Computed values

According to r2SCAN meta-GGA, a Zn atom (bonded to 4 O; 3.15 Å from the defect) at an O vacancy holding one H (charge +1; as H on metal; the missing O was bonded to 3 In and 1 Zn; nearest metals In at 2.0 Å, In at 2.1 Å, Zn at 2.5 Å, In at 2.6 Å and Zn at 3.2 Å) in amorphous In-Ga-Zn oxide (In:Ga:Zn = 2:1:3) (remark: not checked against measurements; a learned potential made the glass; without the cell's charged background, about 0.2 eV higher per unit of positive charge; with the core hole its sign may differ) has an initial-state Zn 1s binding-energy shift (relative to its element's mean in the defect-free film) of -0.06 eV and an initial-state Zn 1s binding-energy shift (relative to the same atom without the defect) of 0.13 eV. According to r2SCAN meta-GGA, a Zn atom (bonded to 4 O; 3.53 Å from the defect) at an O vacancy holding two H (charge 0; as two H on metals; the missing O was bonded to 2 In and 2 Zn; nearest metals Zn at 2.1 Å, Zn at 2.1 Å, In at 2.2 Å, In at 2.8 Å and Zn at 3.2 Å) in non-crystalline In-Zn oxide of metal composition In:Zn = 1:5 (remark: not checked against measurements; a learned potential made the glass; with the core hole its sign may differ) has an initial-state Zn 1s binding-energy shift (relative to its element's mean in the defect-free film) of 0.16 eV and an initial-state Zn 1s binding-energy shift (relative to the same atom without the defect) of -0.03 eV. At the r2SCAN meta-GGA level, a Zn atom (bonded to 4 O; 3.26 Å from the defect) at an O vacancy (charge 0; the missing O was bonded to 4 Zn; nearest metals Zn at 1.6 Å, Zn at 1.7 Å, Zn at 1.7 Å, Zn at 2.0 Å and Zn at 3.1 Å) in amorphous Ga-Zn oxide (Ga:Zn = 1:5) (remark: not checked against measurements; a learned potential made the glass; with the core hole its sign may differ) shows an initial-state Zn 1s binding-energy shift (relative to its element's mean in the defect-free film) of 0.31 eV and an initial-state Zn 1s binding-energy shift (relative to the same atom without the defect) of 0.04 eV. At the r2SCAN meta-GGA level, a Zn atom (bonded to 4 O; 3.65 Å from the defect) at interstitial H (charge -1; as H on metal; nearest metals Zn at 1.6 Å, In at 1.9 Å, Zn at 2.7 Å, Zn at 3.0 Å and Zn at 3.1 Å) in non-crystalline In-Zn oxide of metal composition In:Zn = 1:3 (remark: not checked against measurements; a learned potential made the glass; usually not the lowest form at this charge; without the cell's charged background, about 0.2 eV higher per unit of positive charge; with the core hole its sign may differ) shows an initial-state Zn 1s binding-energy shift (relative to its element's mean in the defect-free film) of -0.29 eV and an initial-state Zn 1s binding-energy shift (relative to the same atom without the defect) of -0.16 eV. At the r2SCAN meta-GGA level, a Zn atom (neighbours O at 1.83, 1.89 and 1.99 Å; nearest metal Zn at 2.82 Å; 2.47 Å from the defect) at an O vacancy (charge +2; the missing O was bonded to 1 Ga and 3 Zn; nearest metals Zn at 2.0 Å, Zn at 2.5 Å, Zn at 2.8 Å, Zn at 2.8 Å and Ga at 3.0 Å) in amorphous In-Ga-Zn oxide (In:Ga:Zn = 1:3:6) (remark: not checked against measurements; a learned potential made the glass; includes a lasting rearrangement of the glass; without the cell's charged background, about 0.2 eV higher per unit of positive charge; with the core hole its sign may differ) shows an initial-state Zn 1s binding-energy shift (relative to its element's mean in the defect-free film) of 1.24 eV and an initial-state Zn 1s binding-energy shift (relative to the same atom without the defect) of 0.96 eV.